When LuYO3 (P3m1) (+1% uniaxial strain along [11-20]) is calculated with PBEsol, the lattice parameter along the a axis is 3.584 Å, the c-axis length is 5.736 Å, the density ρ is 8.049 g/cm3, the average nearest-neighbour interatomic distance is 2.223 Å, the shortest Lu–X distance (X in the first shell) is 2.144 Å and the mean lateral strain ε$_{lat}$ is -0.424 %.
We ran rSCAN on BiTaO4 (Pmn21) (remark: doubtful: it includes the strain energy of another functional's geometry) and found that its enthalpy of formation is -2.27 eV atom⁻¹.
We ran LDA on cubic In$_{4}$PN$_{3}$ (P$\bar{4}$3m, no. 215) and found that its Voigt–Reuss–Hill shear modulus is 43.89 GPa, its polycrystalline Young's modulus (Hill) is 117.2 GPa, its C$_{11}$ is 154.7 GPa, its C$_{12}$ is 100.3 GPa, its C$_{44}$ is 60.53 GPa and its Poisson's ratio ν$_{H}$ in the Hill approximation is 0.335.
We ran PBE on cubic Ge$_{2}$Si (Fm$\bar{3}$m, no. 225) and found that its atomic volume is 20.1 Å³ per atom.
When SnSi5C6 (Cm) is calculated with PBE, the calculated band gap is 1.96 eV.
When tetragonal strontium hafnium sulfide (P4mm, no. 99) is calculated with r2SCAN (remark: doubtful), the directionally averaged hole effective mass (harmonic mean) is 0.795 m0.
We ran EAM (force field) on Au7Cu (C2/m) and found that its lowest zone-center optical phonon frequency (negative if imaginary) is 26.07 cm^-1.
When rhombohedral GaAlSc$_{2}$O$_{6}$ (R$\bar{3}$, no. 148) (P = 15 GPa) is calculated with rev-vdW-DF2, the calculated E$_{g}$ (direct) is 4.392 eV.